Calculated properties

Task: estimate the r²SCAN result for an O atom (bonded to 2 Ga; 1.68 Å from the defect) at interstitial H (charge -1; as a hydroxyl; nearest metals Ga at 2.5 Å, Ga at 2.5 Å, Ga at 2.7 Å, Ga at 3.2 Å and Ga at 3.2 Å) in amorphous Ga2O3 (remark: such values missed their lab check; a learned potential made the glass; metals trap two of the electrons; the sign means little, as η is near 1).
Answer: quadrupole coupling C_Q of ¹⁷O -4.64 MHz and field-gradient asymmetry η 0.97

Task: estimate the r²SCAN result for an extra Ir atom in amorphous silicon oxycarbide with 9% C and no H (charge +1, mean over cells) (remark: not checked against measurements; the glass is a bond-switching model).
Answer: barrier to migrate 10 Å from its lowest site 4.01 eV

Q: What does transition-state theory on r2SCAN+rVV10 give for the reaction Al-O + H2 → Al-H + H-O of one molecule with one Al-O bond in amorphous Zr2Al2O7 (at one 1.86 Å bond picked for a low transition state, with the attacked Al bonded to 5 O, and the leaving O to 2 Al and 2 Zr at angles of 90°, 132° and 140° to the bond) (remark: not checked against measurements; a learned potential made the glass; rough, as the saddle's unstable mode wasn't resolved; no tunnelling or back reaction)?
A: The log10 of the prefactor in s⁻¹ (including the zero-point term, 25 °C) is 13.3, the log10 of the prefactor in s⁻¹ (including the zero-point term, 400 °C) is 13.1 and the log10 of the prefactor in s⁻¹ (including the zero-point term, 900 °C) is 13.0.

Q: What does rev-vdW-DF2 give for an ordered monolayer of the thiol C4H10S (R-SH → RS* + ½ H2, R = butyl) on bare ZrN(100) (4.77 molecules per nm², 1 per cell) (remark: this kind of calculation missed its lab check; such changes were mostly too negative)?
A: The change in work function on coating is 0.87 eV.

Q: What does rev-vdW-DF2 give for MoO2F2* → MoO2F* + F* on Mo(110) already carrying 7.1 × 10¹⁴ CH3/cm² (1.12 nm² of surface per periodic cell) (remark: the barrier may be too high, as the path starts above the reactants' lowest state; the saddle has no imaginary mode on a rigid slab)?
A: The Mo-F distance in the transition state (breaking bond) is 3.04 Å, the net Bader charge on the adsorbate in the transition state is -2.35 e and the zero-point correction to the forward barrier is -0.03 eV.

Task: estimate the r2SCAN on HSE06 geometries result for the complex formed by substitutional N on the O site and substitutional Ga on the Mg site in MgO (charge -1, spin 1/2, about C4v symmetry, nucleus: Ga with 1 N at 1.90 Å and 4 O at 2.22 Å, part of the defect and with the most spin) (remark: this charge is never the stable one; the isotropic part lacks core polarization; in a test radical the isotropic part was over 25% off the all-electron value).
Answer: isotropic ⁶⁹Ga hyperfine coupling a 6114 MHz and axial ⁶⁹Ga hyperfine coupling b (A∥ = a + 2b) 50.1 MHz

Q: What does r2SCAN+rVV10 give for Fe/Ta(100) (single adatom) (remark: this method missed its lab check on metal adatoms; functionals disagree on its spin)?
A: The adsorption energy from the free atom (negative if bound) is -4.730 eV.

Task: estimate the ωB97X-D3(BJ) result for the product-side complex on the gas-phase ligand-exchange pathway from NbH2Cl3 + AlH3 to NbH3Cl2 + AlH2Cl (spin-zero state).
Answer: Nb-Cl distance (bond that the reaction breaks) 2.75 Å, Nb-Cl Mayer bond order (bond that the reaction breaks) 0.33, Al-H distance (bond that the reaction breaks) 3.29 Å, Al-H Mayer bond order (bond that the reaction breaks) 0.00, Nb-H distance (bond that the reaction forms) 1.72 Å and Nb-H Mayer bond order (bond that the reaction forms) 0.95

Q: What does LDA on PBEsol geometries give for randomly placed Cl atoms on Ni sites in NiAl (Pm-3m) (6.1 per 100 lattice sites, or 12% of the Ni sites) (remark: many defects may have changed form on relaxing)?
A: The density of states at the Fermi level is 0.34 states/(eV atom).

Q: What does PBEsol on HSE06 geometries give for Mg on Al's site next to Y on Al's site in wurtzite AlN (P63mc) (charge 0, spin 1/2, about Cs symmetry, nucleus: Mg with 4 N at 1.98 to 2.12 Å, part of the defect, 2.12 Å from the atom with the most spin) (remark: the isotropic part lacks core polarization)?
A: The isotropic ²⁵Mg hyperfine coupling a is 2.33 MHz and the axial ²⁵Mg hyperfine coupling b (A∥ = a + 2b) is -0.40 MHz.

Task: estimate the RPBE on r2SCAN geometries result for substitutional Os on the Ru site in RuSi (Pm-3m, cubic) (chemical potentials bounded by the elemental phases or spontaneous vacancy formation, competing compounds not considered) (remark: not checked against measurements).
Answer: solution energy (Ru-rich, Os from bulk Os) -0.13 eV and solution energy (Si-rich, Os from bulk Os) -0.60 eV

Q: What does harmonic transition-state theory on RPBE//rev-vdW-DF2 give for the surface step NH3* + O* → NH2* + OH* on the Al/Cu-terminated (001) surface of η2-CuAl, indexed with b < c < a (remark: a lower minimum lies just before the saddle)?
A: The log10 of the forward rate constant in s⁻¹ (200 °C, per site at unit coverages) is 12.7, the log10 of the forward rate constant in s⁻¹ (300 °C, per site at unit coverages) is 12.5 and the log10 of the forward rate constant in s⁻¹ (400 °C, per site at unit coverages) is 12.4.

Task: estimate the rev-vdW-DF2 result for the reaction Hf(NH2)CpCl2* → HfCpCl2* + NH2* on Hf/N-terminated HfN(100).
Answer: Hf-N distance in the transition state (breaking bond) 3.06 Å, magnitude of the transition state's imaginary frequency (rigid slab) 193 cm-1, net Bader charge on the adsorbate in the transition state -1.06 e and zero-point correction to the forward barrier -0.04 eV

Q: What does r2SCAN+rVV10 give for a C atom (in C6H18N3Sn; bonded to 3 H and N; one of 6 alike) of the adsorbed product of the step Sn(NMe2)4 → Sn(NMe2)3* + NMe2* on bare TiN(100) (coverage 0.86 per nm²) (remark: the product may have lower forms)?
A: The shortest bond length C-H is 1.09 Å, the longest bond length C-H is 1.11 Å, the bond length C-N is 1.47 Å and the height above the adsorbate-free surface's top heavy atom is 2.7 Å.

Q: What does HSE06+D3(BJ)//r2SCAN+rVV10 give for 6-atom Pd cluster on clean Si(100), p(2×2) asymmetric-dimer reconstruction (lowest-energy geometry found, no chemical reaction with the support) (remark: the same calculation in r2SCAN+rVV10 missed its lab check; an atom lies within the surface; includes the cost of raising sunken adatoms to the surface; the intact adatom is only metastable; a larger cell may hold a lower, longer shape; rests on an intact structure that is metastable against reacting with the surface; the flat form isn't level)?
A: The binding energy per atom against isolated adatoms (positive if bound) is 0.08 eV.

Task: estimate the harmonic transition-state theory on rev-vdW-DF2 result for the reaction Mo((CH3)3CN)2(N(CH3)2)2* → Mo(CH3C(CH2)(CH3)N)((CH3)3CN)(N(CH3)2)2* + H* on Si-terminated Mo5Si3(110) (remark: this method missed its lab check on barriers; the barrier may be too low, as DFT didn't follow the whole path).
Answer: log10 of the forward rate constant in s⁻¹ (200 °C) 2.3, log10 of the forward rate constant in s⁻¹ (300 °C) 4.1, log10 of the forward rate constant in s⁻¹ (400 °C) 5.3, log10 of the backward rate constant in s⁻¹ (300 °C, per site at unit coverages) 2.1 and log10 of the reaction probability per collision from the gas (300 °C) -0.2

Task: estimate the GGA-PBEsol result for Gd-substituted polar orthorhombic HfO2 with Gd on 6.25% of cation sites and 1.56% of the O sites vacant to compensate it ((111) film, -2% biaxial strain, Hf30Gd2O63 SQS cell, homogeneous polarization switching via Pbcm with O crossing the cation planes) (remark: not checked against measurements).
Answer: switching barrier 148.0 meV per formula unit, energy of the reversed state relative to the start, with the dopants left in place 9.1 meV per formula unit and spontaneous polarization (half the charge switched along c) 65.8 μC/cm²

Q: What does PBEsol on HSE06 geometries give for Al on Hf's site next to Sc on Hf's site in HfO2 (Pca21) (charge -1, spin 1/2, about C1 symmetry, nucleus: Hf with 7 O at 2.06 to 2.33 Å, 3.61 Å from the atom with the most spin) (remark: this charge is never the stable one; the electron may be partly the host's own)?
A: The net spin on the atom (in its Voronoi cell) is 0.000 electrons.

Task: estimate the GGA-PBEsol result for Y-doped monoclinic HfO2 (P21/c) with Y on 6.25% of cation sites and charge-compensating vacancies on 1.56% of O sites (εxx = εyy = +3% referred to the polar phase's (001) plane, this phase's own lowest-energy orientation, one SQS realization, Hf30Y2O63) (remark: not checked against measurements).
Answer: energy relative to the polar Pca21 film -112.6 meV per formula unit

Q: What does r²SCAN give for C substituting for As at the As core of a 30° Shockley partial in AlAs (F-43m, cubic) (Burgers vector 1/6⟨112⟩, line along ⟨110⟩, glide plane (111), core structure: glide set, with its core atoms paired along the line, one defect per 16.1 Å of line)?
A: The distance from C to its nearest atom (in the bulk, charge -1) is 2.02 Å and the Löwdin charge of C (in the bulk, charge -1) is -1.05 e.

Q: What does r2SCAN+rVV10 give for a C atom (in C2H6Si; bonded to 3 H and Si; one of 2 alike) of the adsorbed product of the step SiMe3* → SiMe2* + Me* (earlier: SiMe3(NMe2) dissociates at its bond to NMe2) on Pt(111) (clean surface) (adsorbate coverage of 0.94 per nm²) (remark: the program warned about the relaxation's electronic state; the product may have lower forms)?
A: The shortest bond length C-H is 1.09 Å, the longest bond length C-H is 1.10 Å, the bond length C-Si is 1.88 Å and the height above the adsorbate-free surface's top heavy atom is 3.1 Å.

Q: What does ωB97M-V/SMD//B3LYP-D4 give for the aqueous cleavage of the Sn-O bond of SnF3-OSi(OH)3 (a cluster model of a silicate of Sn) by F⁻ (3 further explicit waters, etchant at 1 mol/L, a path on which the metal first binds the new group) (remark: this method missed its lab check; includes the metal's uptake of water; the metal may hold too few waters; forms with a further bridge, which can be much lower, were left out)?
A: The Gibbs energy of the reactant complex relative to the separated reactants (25 °C) is -147.2 kJ/mol, the Gibbs energy of the first transition state relative to the separated reactants (Sn-F forms and 2 H transfers, 25 °C) is -90.3 kJ/mol, the Gibbs energy of the first intermediate relative to the separated reactants (with the bond whole and a new group other than water on the metal, 25 °C) is -168.0 kJ/mol, the Gibbs energy of the second transition state relative to the separated reactants (H transfer, 25 °C) is -133.4 kJ/mol, the Gibbs energy of the second intermediate relative to the separated reactants (with the bond whole and a new group other than water on the metal, 25 °C) is -142.6 kJ/mol and the Gibbs energy of the product complex relative to the separated reactants (25 °C) is -151.5 kJ/mol.

Q: What does DD-r2SCAN give for substitutional Cr on the B site in c-BAs (total magnetization (μB): 2 for q = +1, 3 for q = 0) (remark: may be a broken-symmetry spin state)?
A: The transition level above valence band (+1/0) is 0.38 eV and the transition level below conduction band (+1/0) is 1.50 eV.

Q: What does PBEsol on r2SCAN geometries give for substitutional K in Ti (P63/mmc, hexagonal) (remark: not checked against measurements)?
A: The solution energy (against bulk K) is 4.46 eV.

Task: estimate the LAK on r2SCAN geometries result for an O atom (bonded to 2 In and 1 Zn; to 1 In and 2 Zn without the defect; 2.77 Å from the defect) at an O vacancy with one H 3.7 Å away (charge -1; as H on metal; the missing O was bonded to 1 In and 2 Zn; the metals nearest to the vacant site are In at 1.7 Å, Zn at 1.8 Å, Zn at 1.9 Å, Zn at 2.5 Å and Zn at 3.2 Å) in low-density a-InGaZnO4 (ρ = 5.24 g/cm³) (remark: such values missed their lab check; a learned potential made the glass; metals trap two of the electrons, and in HSE06 such forms are almost never as stable as charge +1).
Answer: quadrupole coupling C_Q of ¹⁷O 5.72 MHz

Task: estimate the r²SCAN result for a Zn atom (bonded to 4 O; 3.97 Å from the defect) at an O vacancy (charge 0; the missing O was bonded to 2 Ga and 1 Zn; nearest metals Zn at 1.6 Å, Ga at 1.7 Å, Ga at 2.3 Å, Ga at 2.8 Å and Zn at 3.7 Å) in amorphous In-Ga-Zn oxide (In:Ga:Zn = 1:2:1) (remark: not checked against measurements; a learned potential made the glass; with the core hole its sign may differ).
Answer: initial-state Zn 1s binding-energy shift (relative to its element's mean in the defect-free film) 0.28 eV and initial-state Zn 1s binding-energy shift (relative to the same atom without the defect) 0.00 eV

Task: estimate the HSE06 ΔSCF on r2SCAN+rVV10 geometries result for a Ge atom (in Cl2Ge; bonded to 2 Cl, and to Ge of the surface) of reacted GeCl4 (split into Cl2Ge (on Ge) and 2 × Cl (on Ge)) on bare Ge(100), with buckled dimers (p(2×2)) (coverage 0.78 per nm²) (remark: not checked against measurements; a 3p hole stands in for the 3d one; other products may be lower; less sure, as electrons probably drifted into a level that the hole pulls down).
Answer: core-level Ge 3d5/2 binding-energy shift (relative to Ge bonded to 4 Cl in gaseous GeCl4) -4.11 eV

Q: What does HSE give for an N vacancy in the near-interface region of Si3N4 on polar-face GaN (Si3N4/GaN interface #2 (N-polar, (000-1)), 2.2 Å on the amorphous Si3N4 side, bonded to 3 Si) (remark: one site in one model; a nearby site is lower; a lower state of another sort isn't counted; its rebonding leaves an atom further out short of a bond; not converged with the cell's size; this method missed its lab check; includes rebonding)?
A: The mass-weighted displacement ΔQ between the charge states (+3/+1) is 5.8 amu^½ Å.

Q: What does harmonic transition-state theory on rev-vdW-DF2 give for the reaction Ni(iPr-dad)2* → Ni(iPr-dad)* + iPr-dad* on Ni/Si-terminated NiSi(010) (axes b < a < c) (iPr-dad: 1,4-diisopropyl-1,4-diazabutadiene) (remark: this method missed its lab check on barriers; the surface itself rearranges; the barrier may be far too high, as the path may not begin at the reactant's lowest pose; the saddle is mainly another motion than the bond's breaking)?
A: The log10 of the forward rate constant in s⁻¹ (200 °C) is 6.8, the log10 of the forward rate constant in s⁻¹ (300 °C) is 8.0, the log10 of the forward rate constant in s⁻¹ (400 °C) is 8.8, the log10 of the backward rate constant in s⁻¹ (300 °C, per site at unit coverages) is -15.9 and the log10 of the reaction probability per collision from the gas (300 °C) is 0.0.

Task: estimate the ωB97M-V/SMD//B3LYP-D4 result for the aqueous HO2⁻ etch step that breaks the Sn-O bond of the SnO2 model cluster Sn(OH)3-OSn(OH)3 but not the etchant's O-O bond (3 additional explicit water molecules, 1 M etchant, pathway in which the metal first binds the incoming group) (remark: this method missed its lab check; includes the metal's uptake of water; the metal may hold too few waters; forms with a further bridge, which can be much lower, were left out).
Answer: Gibbs energy of the reactant complex relative to the separated reactants (25 °C) -128.7 kJ/mol, Gibbs energy of the first transition state relative to the separated reactants (Sn-O forms, 25 °C) -123.6 kJ/mol, Gibbs energy of the first intermediate relative to the separated reactants (with the bond whole and a new group other than water on the metal, 25 °C) -147.9 kJ/mol, Gibbs energy of the second intermediate relative to the separated reactants (with the bond whole and a new group other than water on the metal, 25 °C) -141.6 kJ/mol and Gibbs energy of the product complex relative to the separated reactants (25 °C) -108.0 kJ/mol

Task: estimate the r2SCAN-D4/SMD//B3LYP-D4 result for H2O2-mediated Hf–O bond scission in the HfO2 model cluster Hf(OH)F2-OHf(OH)3 in water without cleavage of the etchant's O–O bond (3 additional explicit water molecules, 1 M etchant, pathway in which the metal first binds the incoming group) (remark: this method missed its lab check; the change with temperature is unreliable; the metal has fewer neighbors than in many solids, so may react far more easily than its film; the metal may hold too few waters; ωB97M-V's barriers on metals are below measured ones; forms with a further bridge, which can be much lower, were left out).
Answer: log10 of the Eyring rate per bond in s⁻¹ (80 °C, 1 mol/L of etchant) 3.6

Task: estimate the r²SCAN result for an O atom (bonded to 1 In and 3 Zn; 3.18 Å from the defect) at interstitial H (charge -1; as H on metal; nearest metals In at 1.9 Å, In at 2.0 Å, Zn at 2.8 Å, In at 2.9 Å and Zn at 3.1 Å) in indium zinc oxide (amorphous, 1 In per 2 Zn) (remark: not checked against measurements; a learned potential made the glass; usually not the lowest form at this charge; without the cell's charged background, about 0.2 eV higher per unit of positive charge; with the core hole its sign may differ).
Answer: initial-state O 1s binding-energy shift (relative to its element's mean in the defect-free film) -0.36 eV and initial-state O 1s binding-energy shift (relative to the same atom without the defect) 0.07 eV